[DFT-r2SCAN] Ru substituting for Ni at the coincidence interface of Si-terminated NiSi2(111) with O-terminated α-quartz SiO2(0001), one impurity atom per 0.88 nm², near-coincidence match of 7:4 surface cells, in-plane rotation 19.1°, misfit accommodated by straining SiO₂ 2.4% and 2.4% (remark: this method missed its lab check; an idealized interface, with no sites tried inside the SiO2; the partner has distorted; the conductor would break within itself first; the bare oxygen-rich face may have a lower form): Rice-Wang change in cleavage work per impurity atom (negative when embrittling), impurity left on the NiSi₂ side of the cleaved interface = 0.19 eV, change in work of separation per unit area, solute on the NiSi₂ fracture surface = 0.03 J/m2
[DFT-r2SCAN] amorphous In-Ga oxide (In:Ga = 1:5), O atom (bonded to 3 Ga at 1.85 to 1.98 Å), defect-free, quenched sample 7 (remark: such values missed their lab check; a learned potential made the glass): C_Q(¹⁷O) = 5.34 MHz, electric field gradient asymmetry parameter = 0.47
[DFT-r2SCAN] amorphous In-Ga-Zn oxide (In:Ga:Zn = 2:3:1), O atom (bonded to 1 In and 2 Ga; 3.37 Å from the defect) at interstitial H (charge -1; as H on metal; nearest metals Ga at 1.9 Å, In at 1.9 Å, Ga at 3.0 Å, Ga at 3.2 Å and Ga at 3.3 Å) (remark: not checked against measurements; a learned potential made the glass; usually not the lowest form at this charge; without the cell's charged background, about 0.2 eV higher per unit of positive charge; with the core hole its sign may differ): O 1s binding energy shift without final-state effects, relative to the O average in the defect-free film = 0.49 eV, O 1s BE shift (initial state only, same atom, defective minus pristine) = -0.01 eV
[PBE0-D3(BJ)//ωB97X-D3(BJ)] the reactant complex of the gas-phase reaction HfCpCl3 + Si(NH2)(OSiH3)3 → Hf(NHSi(OSiH3)3)CpCl2 + HCl, singlet; second reactant: a molecular model of an amino group on oxide; surface modeled: silicon oxynitride (remark: not checked against measurements): ΔH(298 K) relative to separated reactants = -87.2 kJ/mol
[rev-vdW-DF2 with HSE06 band edges] wurtzite CdSe, substitutional beryllium on the cadmium site, Δμi = 0 for all elements, relative to the elemental phases (remark: not checked against measurements): energy of defect formation with the Fermi level at the gap centre = -0.28 eV, stable charge state q at midgap EF = 0.00 e
[DFT-r2SCAN] O diffusion along the Σ7 (21-30)[0001] symmetric tilt grain boundary in hcp Ru (remark: this method missed its lab check): Arrhenius activation energy for diffusion along [0001], including any point-defect formation term = 0.70 eV, Arrhenius activation energy for diffusion along [45̄10], including any point-defect formation term = 2.26 eV, activation energy difference relative to bulk diffusion, along the easiest direction = -0.43 eV, lowest grain-boundary diffusion activation energy relative to bulk, including the segregation energy = -2.48 eV
[LAK on r2SCAN geometries] MgZnO2 (Pmc21) with W on 6.25% of the Mg sites (1.3×10²¹ cm⁻³), ordered alloy, periodic array of neutral dopants, at the undoped r2SCAN lattice, site symmetry m, no spin-orbit coupling (remark: not checked against measurements): calculated forbidden energy gap of the dopant-free host = 2.852 eV
[rev-vdW-DF2] AlI₃ on Al/Co-terminated CoAl(110) with 3.3 preadsorbed CH₂CHCH₂ per nm², supercell area of 0.91 nm² (remark: this method missed its lab check on clean surfaces): E_ads (negative if bound) = -2.03 eV
[r2SCAN on HSE06 geometries] cubic BN, substitutional copper on the boron site, charge +1, spin 3/2, about Td symmetry, nucleus: B with 4 N at 1.54 to 1.57 Å, 2.61 Å from the atom with the most spin, mean of 12 alike: atomic spin population (Voronoi partitioning) = -0.001 electrons
[PBEsol ΔSCF on HSE06 geometries] amorphous ZrO2 on amorphous Al2O3, O atom (bonded to 4 Zr at 2.11 to 2.50 Å; 2.1 Å from the defect's centre; 4.4 Å into the amorphous ZrO2 from the interface) at an O vacancy (charge +2; 5.5 Å into the amorphous ZrO2 from the interface) in a stack (remark: atoms' shifts narrowly missed their lab check; one small model of the interface; includes a wider rearrangement of the stack): O 1s core-level shift relative to the same atom in the defect-free structure = 0.35 eV, O 1s binding-energy shift excluding final-state screening, vs. the same atom with no defect = 0.48 eV, O 1s ΔBE, final-state part (with defect minus without, same atom) = -0.13 eV
[RPBE on rescaled r2SCAN geometries (VASP)] Ag in Fm3̄m, Be solute atom at an Ag lattice site, coherent TB on (111),, relative to the bulk site (remark: not checked against measurements): E_seg (hexagonal stacking, 0.0 Å from the fault midplane) = -0.010 eV, relative energy of the site with local cubic stacking at a distance of 2.4 Å from the middle of the fault = 0.004 eV
[r2SCAN+rVV10] bare Mo(110), band of the C-H stretch of CH3 bonded to N (the lower in wavenumber of 2 such; one mode per cell) at the reacting site after the step SiMe3(NMe2) → SiMe3* + NMe2*, 1.1 nm² cell (remark: such values missed their lab check in r2SCAN+rVV10; the product may have lower forms): harmonic vibrational frequency = 2867 cm⁻¹, Morse-corrected vibrational frequency = 2713 cm⁻¹, harmonic wavenumber after deuteration (H → D) = 2070 cm⁻¹
[harmonic transition-state theory on RPBE//rev-vdW-DF2] the reaction Pt(CH3)3(Cp)* → Pt(CH3)2(Cp)* + CH3* on Si-terminated PtSi(011) (axes b < a < c) precovered with 17.7 Pt per nm², 1.58 nm² cell (remark: an adsorbed state may be short-lived; the barrier may be far too high, as the path may not begin at the reactant's lowest pose; may be too fast, as any rise to the separated fragments isn't counted): log10(kf/s⁻¹) at 200 °C = 2.2, log10(kf/s⁻¹) at 300 °C = 4.3, log10(kf/s⁻¹) at 400 °C = 5.7
[r2SCAN+rVV10] Ge(100)-2×1 saturated with one SH and one H per dimer (SH groups aligned on one side of the row), band of the Ge-S stretch of S bonded to Ge and Hf (mixed with the Hf-S stretch of S bonded to Ge and Hf; one mode per cell) at the reacting site after the step S-H* + HfCl4 → S-HfCl3* + HCl, 1.3 nm² surface cell (remark: not checked against measurements; the product may have lower forms): surface-normal component of the infrared intensity per cell = 17 km/mol
[PBEsol ΔSCF on r2SCAN geometries] Ti₃AlC(001)/a-HfO₂/Ti₃AlC(001) MIM structure, C atom (bonded to 6 Ti at 2.08 to 2.13 Å; 3.0 Å from the defect's centre; 2.0 Å into the electrode from the electrode's outer plane) at interstitial O (4.0 Å into the electrode from the electrode's outer plane) in a stack (remark: atoms' shifts narrowly missed their lab check; one small model of the interface; the stack's own moments are left out): C 1s XPS peak position in binding energy (EF = 0, calibrated to one measured peak) = 282.51 eV, C 1s CLS vs. the average BE in the defect-free electrode interior = 0.06 eV, initial-state component of the C 1s binding-energy shift, referenced to the average peak position inside the electrode in the defect-free structure = 0.08 eV, screening contribution to the C 1s binding-energy shift, referenced to the average inside the electrode of the defect-free stack = -0.02 eV
[B2GP-PLYP-D3(BJ)//ωB97X-D3(BJ)] gas-phase dissociative ionization e⁻ + La(NH2)(NMe2)2 → La(NMe2)2 + NH2⁺ + 2 e⁻ (remark: not checked against measurements): thermochemical threshold Eth(0 K) = 15.01 eV